V4N3 (I4/mmm) / DFT-r2SCAN / maximum local spin magnetic moment μ_spin within a sphere: 0.80 Bohr magnetons / energy of the lowest competing magnetic order relative to the lowest altermagnetic order: -33 meV per magnetic atom
HfFe3P2 (C2/m) / DFT-r2SCAN / ΔE_f: -0.6 eV atom⁻¹